First-principles data

formula & space group & system & functional & remark & E$_{form}$ [eV] \\
\hline
SnGe2SiO8 & C2/m & neutral Sn-on-Ge antisite, 36-atom cell, from the pure elements & PBE+rVV10L & doubtful: it includes the strain energy of another functional's geometry & 0.8 \\